First-principles data

The reaction [C4H9S]* + LaCp3 → C5H5* + [C4H9S]La(C5H5)2 (LaCp3 = tris(cyclopentadienyl)lanthanum) at a full inhibitor layer of butanethiol (bound by BuSH + OH* → C4H9S* + H2O; 3.3 per nm²), less one molecule per cell, on amorphous HfO2 film surface with an areal OH density of 6.7/nm² (lateral cell area: 1.19 nm²) was studied in optB88-vdW//r2SCAN+rVV10 (remark: not checked against measurements; one patch of a glass that a learned potential made), where its ΔE_rxn (separated reactants → separated products) equals 2.06 eV.